Calculated properties

crystal, space group, system, theory, remark, A_iso(²⁹Si) [MHz], anisotropic ²⁹Si hyperfine constant b (A∥ = a + 2b) [MHz]
diamond cubic Si, Fd-3m, "interstitial Nb, charge +1, spin 1, about C3v symmetry, nucleus: Si with 4 Si at 2.35 to 2.36 Å, 5.95 Å from the atom with the most spin, mean of 6 alike", PBEsol on HSE06 geometries, sensitive to the k-mesh; the isotropic part lacks core polarization, -3.98, -0.69